Within r2SCAN meta-GGA, Pd5Au7 [C2/m] is found to have an interband ε2 (3 eV) of 10 and an interband ε2 (5 eV) of 5.0.

Within r2SCAN meta-GGA, La3Pd4Al4 [Immm] is found to have an interband ε2 (0.5 eV) of 57, an interband ε2 (0.75 eV) of 40, an interband ε2 (1 eV) of 34, an interband ε2 (1.25 eV) of 29, an interband ε2 (1.5 eV) of 27 and an interband ε2 (2 eV) of 17.

tetragonal Mg4MoRh5 [P4/mmm] was studied in r2SCAN meta-GGA, where its interband ε2 (0.5 eV) equals 82, its interband ε2 (0.75 eV) equals 38, its interband ε2 (1 eV) equals 27, its interband ε2 (1.25 eV) equals 28, its interband ε2 (1.5 eV) equals 24 and its interband ε2 (2 eV) equals 18.

rhombohedral ordered BaPt3In0.5Ga0.5 [R-3m] was studied in r2SCAN meta-GGA, where its interband ε2 (3 eV) equals 11 and its interband ε2 (5 eV) equals 5.2.

Within r2SCAN meta-GGA, orthorhombic La2PtCu3 [Pmm2] is found to have an interband ε2 (3 eV) of 12 and an interband ε2 (5 eV) of 5.9.

Within r2SCAN meta-GGA, hexagonal LaNi3GaB [P6/mmm] is found to have an interband ε2 (0.5 eV) of 42, an interband ε2 (0.75 eV) of 32, an interband ε2 (1 eV) of 23, an interband ε2 (1.25 eV) of 20, an interband ε2 (1.5 eV) of 18 and an interband ε2 (2 eV) of 15.

tetragonal Li2Mg2IrAuIn2 [P-4m2] was studied in r2SCAN meta-GGA, where its interband ε2 (3 eV) equals 7.1 and its interband ε2 (5 eV) equals 5.8.

Within r²SCAN+rVV10, orthorhombic CuInZrTe3 [Cmcm] is found to have an interband ε2 (3 eV) of 13 and an interband ε2 (5 eV) of 8.7.

orthorhombic Rh2As [Pnma] was studied in r2SCAN meta-GGA, where its interband ε2 (0.5 eV) equals 50, its interband ε2 (0.75 eV) equals 53, its interband ε2 (1 eV) equals 34, its interband ε2 (1.25 eV) equals 26, its interband ε2 (1.5 eV) equals 22 and its interband ε2 (2 eV) equals 23.

Within r2SCAN meta-GGA, V2MnNi9 [P4/mmm] is found to have an interband ε2 (0.5 eV) of 57, an interband ε2 (0.75 eV) of 65, an interband ε2 (1 eV) of 67, an interband ε2 (1.25 eV) of 61, an interband ε2 (1.5 eV) of 53 and an interband ε2 (2 eV) of 46.

hexagonal Cr4ZnGeC2 [P-6m2] was studied in r2SCAN meta-GGA, where its interband ε2 (3 eV) equals 15 and its interband ε2 (5 eV) equals 11.

Within r2SCAN meta-GGA, tetragonal YPd2Au [P4/mmm] is found to have an interband ε2 (3 eV) of 18 and an interband ε2 (5 eV) of 8.5.

Within r²SCAN+rVV10, rhombohedral SrLa4Y3Te8 [R-3m] is found to have an interband ε2 (0.5 eV) of 12, an interband ε2 (0.75 eV) of 3.5, an interband ε2 (1 eV) of 2.2, an interband ε2 (1.25 eV) of 2.2, an interband ε2 (1.5 eV) of 2.6 and an interband ε2 (2 eV) of 2.8.

Within r2SCAN meta-GGA, cubic ThP [Fm-3m] is found to have an interband ε2 (3 eV) of 5.7 and an interband ε2 (5 eV) of 11.

Within r2SCAN meta-GGA, monoclinic La2NiRu [P2_1/m] is found to have an interband ε2 (0.5 eV) of 56, an interband ε2 (0.75 eV) of 49, an interband ε2 (1 eV) of 41, an interband ε2 (1.25 eV) of 41, an interband ε2 (1.5 eV) of 39 and an interband ε2 (2 eV) of 28.

orthorhombic Zr2Ir2Zn [Immm] was studied in r2SCAN meta-GGA, where its interband ε2 (3 eV) equals 15 and its interband ε2 (5 eV) equals 12.

Within r2SCAN meta-GGA, TiCoGa5 [P4/mmm] is found to have an interband ε2 (0.5 eV) of 26, an interband ε2 (0.75 eV) of 27, an interband ε2 (1 eV) of 17, an interband ε2 (1.25 eV) of 22, an interband ε2 (1.5 eV) of 19 and an interband ε2 (2 eV) of 20.

Within r²SCAN+rVV10, orthorhombic SrPdSb2 [Cmcm] is found to have an interband ε2 (0.5 eV) of 63, an interband ε2 (0.75 eV) of 36, an interband ε2 (1 eV) of 18, an interband ε2 (1.25 eV) of 14, an interband ε2 (1.5 eV) of 12 and an interband ε2 (2 eV) of 10.

Within r2SCAN meta-GGA, Cu3Si [Cmmm] is found to have an interband ε2 (3 eV) of 9.0 and an interband ε2 (5 eV) of 8.1.

monoclinic Cu3Zn4Al [C2/m] was studied in r2SCAN meta-GGA, where its interband ε2 (3 eV) equals 14 and its interband ε2 (5 eV) equals 5.4.

Within r²SCAN+rVV10, Ge5AsTe4 [I4/mmm] is found to have an interband ε2 (0.5 eV) of 17, an interband ε2 (0.75 eV) of 17, an interband ε2 (1 eV) of 49, an interband ε2 (1.25 eV) of 96, an interband ε2 (1.5 eV) of 82 and an interband ε2 (2 eV) of 37.

tetragonal Ti2WPd [P4/mmm] was studied in r2SCAN meta-GGA, where its interband ε2 (3 eV) equals 14 and its interband ε2 (5 eV) equals 11.

tetragonal SrPd3Ga4 [P4/mmm] was studied in r2SCAN meta-GGA, where its interband ε2 (0.5 eV) equals 80, its interband ε2 (0.75 eV) equals 42, its interband ε2 (1 eV) equals 29, its interband ε2 (1.25 eV) equals 27, its interband ε2 (1.5 eV) equals 23 and its interband ε2 (2 eV) equals 13.

Within r2SCAN meta-GGA, tetragonal LaMg2Ge [P4/mmm] is found to have an interband ε2 (3 eV) of 10 and an interband ε2 (5 eV) of 6.9.